Computed values

With HSEsol, we obtain for chlorine on the oxygen site neighboring the oxygen vacancy in Cu2O in Pn-3m, cubic (lowest formation energy configuration for each q) (remark: not checked against measurements) a lowest principal value of the elastic dipole (positive if it expands the crystal) (charge -1, Fermi level at the valence band top) of -14.4 eV, a middle principal value of the elastic dipole (positive if it expands the crystal) (charge -1, Fermi level at the valence band top) of -10.7 eV and a highest principal value of the elastic dipole (positive if it expands the crystal) (charge -1, Fermi level at the valence band top) of -3.4 eV. Calculations on magnesium on the hafnium site neighboring scandium on the hafnium site in HfZrO4 in Pc, monoclinic (ordered alloy, ground-state structure in each charge state) with r2SCAN (remark: not checked against measurements) yield a lowest principal value of the elastic dipole (positive if it expands the crystal) (charge -1, Fermi level at the valence band top) of -4.0 eV, a middle principal value of the elastic dipole (positive if it expands the crystal) (charge -1, Fermi level at the valence band top) of 6.8 eV and a highest principal value of the elastic dipole (positive if it expands the crystal) (charge -1, Fermi level at the valence band top) of 10.9 eV. With DD-r2SCAN, we obtain for lutetium on the hafnium site neighboring tin on the hafnium site in m-HfO2 (lowest formation energy configuration for each q) (remark: the supercell may bias an open shell's anisotropy; not checked against measurements) a lowest principal value of the elastic dipole (positive if it expands the crystal) (charge 0) of 4.0 eV, a middle principal value of the elastic dipole (positive if it expands the crystal) (charge 0) of 11.6 eV and a highest principal value of the elastic dipole (positive if it expands the crystal) (charge 0) of 13.8 eV. Calculations on scandium on the zirconium site neighboring the oxygen vacancy in monoclinic ZrO2 in P2_1/c, monoclinic (lowest formation energy configuration for each q) with DD-r2SCAN (remark: not checked against measurements) yield a lowest principal value of the elastic dipole (positive if it expands the crystal) (charge +1, Fermi level at the valence band top) of -6.0 eV, a middle principal value of the elastic dipole (positive if it expands the crystal) (charge +1, Fermi level at the valence band top) of -0.9 eV and a highest principal value of the elastic dipole (positive if it expands the crystal) (charge +1, Fermi level at the valence band top) of 1.3 eV.